crystal & case & method & remark & result \\
\hline
gaseous Co(SiH2Cl)(tmeda)Cl & tmeda: tetramethylethylenediamine & PBE0-D3(BJ)//ωB97X-D3(BJ) & - & energy of the doublet relative to the quartet 46.0 kJ/mol \\
wurtzite AlN with 8.33% Er on the cation sublattice & stress-free, one quasi-random Al44Er4N48 cell, uniform polarization reversal through the layered hexagonal structure & DFT (LDA) & not checked against measurements & polarization reversal barrier 176.6 meV per formula unit; energy offset of the reversed-polarization state from the starting state, without dopant migration 0.4 meV per formula unit; ferroelectric polarization Ps along c, half of the total reversal 2P_s 128.4 μC/cm2 \\